amorphous SiCN:H with a hydrogen content of 21 at.% (simulation cell Si46N32C26H28), reaction Si-H + HF → Si-F + H2 of one molecule with one Si-H bond, at one 1.48 Å bond picked for a low product, with the attacked Si bonded to 1 H and 3 N, and the leaving H to 1 Si
functional: transition-state theory on r2SCAN+rVV10
remark: not checked against measurements; the glass is a bond-switching model; no tunnelling or back reaction
log10 of the frequency factor in s⁻¹ at 25 °C, zero-point term included: 14.0
log10 of the frequency factor in s⁻¹ at 400 °C, zero-point term included: 13.3
log10 of the frequency factor in s⁻¹ at 900 °C, zero-point term included: 13.1

borophosphosilicate glass (Si28B6P4O75, B:P:Si = 3:2:14), reaction Si-O + HF → Si-F + H-O of one molecule with one Si-O bond, at one 1.62 Å bond picked as typical, with the attacked Si bonded to 4 O, and the leaving O to 2 Si at an angle of 143° to the bond
functional: transition-state theory on r2SCAN+rVV10
remark: not checked against measurements; the glass is a bond-switching model; the highest of 2 saddles; no tunnelling or back reaction
log10 of the frequency factor in s⁻¹ at 25 °C, zero-point term included: 13.0
decadic logarithm of the rate coefficient in s⁻¹ for a molecule in the site neighbouring the bond at 400 °C: 3.0
log10 of the reaction rate per bond in s⁻¹ at 400 °C, in equilibrium with the gas at 1 bar: -1.9
log10 of the frequency factor in s⁻¹ at 400 °C, zero-point term included: 12.4
decadic logarithm of the rate coefficient in s⁻¹ for a molecule in the site neighbouring the bond at 900 °C: 6.8
log10 of the reaction rate per bond in s⁻¹ at 900 °C, in equilibrium with the gas at 1 bar: 1.2

organosilicate glass (SiCOH) with CH2 as a quarter of its bridges (modelled as Si32C16O48H32), reaction Si-O + HBr → Si-Br + H-O of one molecule with one Si-O bond, at one 1.6 Å bond picked as typical, with the attacked Si bonded to 4 O, and the leaving O to 2 Si at an angle of 158° to the bond
functional: transition-state theory on r2SCAN+rVV10
remark: not checked against measurements; the glass is a bond-switching model; the attacked bond doesn't fully break; no tunnelling or back reaction
log10 of the frequency factor in s⁻¹ at 25 °C, zero-point term included: 11.0
decadic logarithm of the rate coefficient in s⁻¹ for a molecule in the site neighbouring the bond at 400 °C: -3.4
log10 of the reaction rate per bond in s⁻¹ at 400 °C, in equilibrium with the gas at 1 bar: -7.7
log10 of the frequency factor in s⁻¹ at 400 °C, zero-point term included: 11.7
decadic logarithm of the rate coefficient in s⁻¹ for a molecule in the site neighbouring the bond at 900 °C: 3.3
log10 of the reaction rate per bond in s⁻¹ at 900 °C, in equilibrium with the gas at 1 bar: -1.9

a-SiO2, reaction Si-O + CH3OH → Si-OCH3 + H-O of one molecule with one Si-O bond, at one 1.62 Å bond picked for a low product, with the attacked Si bonded to 4 O, and the leaving O to 2 Si at an angle of 143° to the bond
functional: transition-state theory on r2SCAN+rVV10
remark: not checked against measurements; a learned potential made the glass; no tunnelling or back reaction
log10 of the frequency factor in s⁻¹ at 25 °C, zero-point term included: 14.4
decadic logarithm of the rate coefficient in s⁻¹ for a molecule in the site neighbouring the bond at 400 °C: 5.5
log10 of the reaction rate per bond in s⁻¹ at 400 °C, in equilibrium with the gas at 1 bar: 0.1
log10 of the frequency factor in s⁻¹ at 400 °C, zero-point term included: 13.4
decadic logarithm of the rate coefficient in s⁻¹ for a molecule in the site neighbouring the bond at 900 °C: 8.5
log10 of the reaction rate per bond in s⁻¹ at 900 °C, in equilibrium with the gas at 1 bar: 2.2